compound & symmetry & system & theory & remark & result & experiment \\
\hline
LuPdSn & P31m & scandium atom occupying a lutetium lattice site, 1 in 9 & SevenNet-l3i5 (machine-learned potential) & - & substitutional energy 0.16 eV & - \\
Zn3PbSe4 & Pm-3m & - & DFT (LDA) & - & isotropic aggregate V_S 2.256 km s⁻¹; θ_D^el 274.7 K & - \\
CaH2F4 & Fddd & neutral fluorine-site vacancy, 28-atom cell & DFT (LDA) & - & total spin magnetic moment of the cell 1 μ_B; max. atomic spin moment m_s 0.481 μ_B & - \\
In8Te3Se3S2 & Pm & gallium atom occupying an indium lattice site (site 7 of 8), 1 in 16 & MACE-MPA-0 (machine-learned potential) & doubtful: it includes the strain energy of another functional's geometry & substitutional energy 0.00 eV & - \\
BaSrMgZnN & Pmmm & - & DFT-HSE06 & - & volume 26.1 A^3/atom & - \\
Ag5Cu2 & C2/m & - & SCAN+rVV10 & - & density of states N(E) averaged over approximately E_F ± 0.4 eV 0.256 states/eV per atom & - \\
AlIn3S4 & Pm & - & PET-MAD-S 1.6 (machine-learned potential) & doubtful: it relaxed to a cell whose proportions differ from the given one's by over 8% & isotropic aggregate V_S 1.928 km s⁻¹; θ_D^el 219.0 K & - \\
BaAu4In6 & P-6m2 & neutral hydrogen in an interstitial position, 33-atom cell & DFT-HSE06 & - & density of states N(E) averaged over approximately E_F ± 0.4 eV 0.319 states/eV per atom & - \\
Nb2VC2 & C2/m & (001)-oriented surface, 22.1 Å film & r2SCAN+D3(BJ)-ATM+SOC & - & density of states N(E) averaged over approximately E_F ± 0.2 eV 0.495 states/eV per atom & - \\
ZrFeCoIn & F-43m & tantalum atom occupying a zirconium lattice site, 25% Ta & DFT-r2SCAN & - & density of states N(E) averaged over approximately E_F ± 0.4 eV 0.677 states/eV per atom & - \\
Ni3Sn4 & R-3m & neutral nickel-on-tin antisite (6-fold site), 28-atom cell & vdW-DF3-opt2 & - & density of states N(E) averaged over approximately E_F ± 0.4 eV 0.530 states/eV per atom & - \\
TaMo2Si6 & C2/m & (100) surface, 17.8 Å film & r2SCAN+rVV10 & - & density of states N(E) averaged over approximately E_F ± 0.2 eV 0.300 states/eV per atom & - \\
1T-tantalum disulphide & - & - & DFT-r2SCAN & doubtful: it includes the strain energy of another functional's geometry & enthalpy of formation -1.18 eV/atom & TaS2 (hexagonal): formation enthalpy -354 kJ/mol (298 K) \\
Ba2Nb5O9 & P4/mmm & lead atom occupying a niobium lattice site (5-fold site), 1 in 10 & PET-OMAD-S (machine-learned potential) & - & substitutional energy 5.03 eV & - \\
dicalcium stannate & Pbam & copper atom occupying a calcium lattice site, 1 in 8 & DFT-HSE06 & - & unit cell dimension a 5.719 Å; b-axis lattice constant 9.798 Å; unit cell dimension c 3.208 Å; ⟨d_NN⟩ (dopant site, 7-fold coordination) 2.343 Å; relative change in volume per atom -1.344 % & - \\
Ba2In2O5 & C2/m & Pb substituting for In, 1 in 8 & DFT-HSE06 & - & unit cell dimension a 12.00 Å; b-axis lattice constant 4.328 Å; unit cell dimension c 6.412 Å; ⟨d_NN⟩ (dopant site, 5-fold coordination) 2.267 Å; relative change in volume per atom 1.620 % & - \\
Hf4SiN3 & P63/mmc & oxygen atom occupying a nitrogen lattice site (site 1 of 2), 1 in 18 & r2SCAN-L & doubtful: the k-mesh, or the interpolation on it, may be too coarse & density of states N(E) averaged over approximately E_F ± 0.4 eV 0.374 states/eV per atom & - \\
Y2Pd6B & P4/mmm & neutral boron-site vacancy, 36-atom cell, from the pure elements & SevenNet-l3i5 (machine-learned potential) & - & ΔE_f -0.29 eV & - \\
Ta3Mn & P4/mmm & - & BEEF-vdW & - & calculated band gap E_g 0.00 eV & - \\
TiRh6Al5 & Cmmm & - & DFT-PBEsol & - & volume 13.4 A^3/atom & - \\
ordered Sn0.5Ge0.5Te & C2 & neutral tellurium-on-germanium antisite (site 1 of 3), 36-atom cell & DFT-r2SCAN & - & mean outward relaxation of the nearest neighbours around the defect 0.132 Å; largest displacement magnitude among host-lattice atoms 0.321 Å & - \\
La3IrNi2Zn3 & P-62m & (10-10)-oriented surface, 12.3 Å film & DFT-HSE06 & - & calculated band gap E_g 0.00 eV & - \\
TiW7 & Im-3m & neutral W vacancy (next to 8 W), 32-atom cell & LAK & - & density of states N(E) averaged over approximately E_F ± 0.4 eV 0.546 states/eV per atom & - \\
Au3CuIn & P21/c & (001)-oriented surface, 8.3 Å film & DFT-HSE06 & - & calculated band gap E_g 0.00 eV & - \\
magnesium orthovanadate & Cmce & sodium atom occupying a magnesium lattice site (site 2 of 2), 1 in 6 & DFT-PBEsol & - & calculated width of the largest electronic gap close to E_F 3.239 eV; calculated HOMO-LUMO energy gap ΔE_HL 0.000 eV & undoped Mg3V2O8 (Cmce): optical gap 3.85 eV (fundamental absorption boundary, optical absorption) \\
AlB4P3As2 & R3m & nitrogen atom occupying an arsenic lattice site (4-fold site), 1 in 14 & evGW@r2SCAN & - & calculated width of the largest electronic gap close to E_F 0.930 eV; calculated HOMO-LUMO energy gap ΔE_HL 0.930 eV & - \\
TiCoAgAl & P4mm & (110)-oriented surface, 4.0 Å film & DFT-HSE06 & doubtful: it includes the strain energy of another functional's geometry & surface formation energy 1.51 J m-2 & - \\
Mg2Zn2CdSe4Te & Cm & - & DFT-r2SCAN & doubtful: it includes the strain energy of another functional's geometry & energy of mixing ΔE_mix (reference states: Mg2Zn3Se4Te and Mg2Cd3Se4Te, both in space group R3m) 4.780 meV per atom & - \\
LiTaCoGa & F-43m & (110)-oriented surface, 10.3 Å film & MACE-MPA-0 (machine-learned potential) & - & surface formation energy 1.88 J m-2 & - \\
MgFe4Rh5 & P4/mmm & - & MACE-MPA-0 (machine-learned potential) & - & volume 14.0 A^3/atom & - \\
CoGeTe & Pbca & (001)-oriented surface, 5.5 Å film & MACE-MPA-0 (machine-learned potential) & - & surface formation energy 0.43 J m-2 & - \\
InAl4PAs4 & Cm & - & LAK & - & hole effective mass m_h* harmonically averaged over directions 0.327 mₑ & - \\